Simulation summary

We ran HSE06//r2SCAN+rVV10 on P_1 on clean InAs(110) (remark: the same calculation in r2SCAN+rVV10 missed its lab check on barriers; the adatom is metastable, as it's lower once it enters or rearranges the surface; it may sink or react before it hops) and found that its hopping diffusion barrier in the second easiest direction is 1.199 eV.